Simulation summary

When a surface Zn atom (bonded to 5 O; 1.1 Å below the surface's top heavy atom; one of 6 alike) of hydroxyl-covered wurtzite-type ZnO(0001) bearing 5.6 bridge-bonded OH groups per square nanometer is calculated with PBEsol ΔSCF on r²SCAN+rVV10 geometries (remark: the slab has an unscreened polarization field; its calibration, in a metal, may not carry over), the vacuum-referenced Zn 2p3/2 core-level binding energy calibrated against one experimental peak is 1024.43 eV.